DFT results

crystal, space group, case, theory, ΔE_sub [eV]
AlCNb₂ MAX phase, "P6₃/mmc, #194", "substitutional beryllium impurity at the aluminum site, 1/8 substitution", r²SCAN+SOC, 1.4